DFT results

Q: What does PBEsol give for B1 O1 P1 V1 (space group P4/nmm)?
A: The E_f is -0.49 eV/atom.